Calculated properties

Within PET-OMAD-S (machine-learned potential), beta-tridymite SiO2 (P63/mmc) (-1% biaxial strain in the (11-20) plane) is found to have a strain energy of 2.364 meV/atom and an average in-plane normal stress (+ tensile, − compressive) of -2.191 GPa. Within GGA-PBEsol, Bi2RuTiO6 (P4/mmm) is found to have a mean density of states in a window of roughly ±0.2 eV centred on EF of 0.466 states/eV per atom, a DOS spin polarization near EF of -13.53 % and a maximum local spin moment of 0.381 μB. CsSnClI2 (Pmmm) was studied in GGA-PBE, where its softest optical mode frequency at q = 0 (negative if unstable) equals -79.78 cm⁻¹. rock salt NaH was studied in GGA-PBE, where its εs equals 10.0. TiTaSiGe (Pmmm) (+2% uniaxial strain parallel to [100]) was studied in DFT-LDA, where its mean density of states in a window of roughly ±0.2 eV centred on EF equals 0.496 states/eV per atom. Within GGA-PBEsol, NbW6MoPt4 (Pm) (biaxially strained by +1% in the (010) plane) is found to have a mean density of states in a window of roughly ±0.4 eV centred on EF of 0.709 states/eV per atom, a strain energy of 4.800 meV/atom and an average in-plane normal stress (+ tensile, − compressive) of 4.913 GPa. A 2D sheet of SbVC2 (in-plane strain: +1.2%, biaxial) was studied in GGA-PBEsol (remark: doubtful), where its electron affinity (EA) equals 5.26 eV. Within PET-OMAD-S (machine-learned potential), CdBeSSe (P3m1) is found to have a VRH shear modulus G of 25.67 GPa, an E_VRH of 67.85 GPa, an elastic tensor component C11 of 87.87 GPa, an elastic tensor component C12 of 45.04 GPa, an elastic tensor component C13 of 40.83 GPa and an elastic tensor component C33 of 155.2 GPa.